Simulation summary

H-free a-SiO_xC_y with 9 at.% C (cell composition Si42C10O64), reaction Si-O + HCl → Si-Cl + H-O of one molecule with one Si-O bond, site selected for a low-energy activated complex, Si–O distance 1.7 Å, first shell of 3 O and 1 C for the attacked Si and 2 Si for the leaving O, Si–O–Si = 125°
functional: PBE0-D3(BJ) on r²SCAN+rVV10 geometries
remark: not checked against measurements; the glass is a bond-switching model
pre-reaction complex (PRC) formation energy from the free gas molecule and the empty glass host: -0.49 eV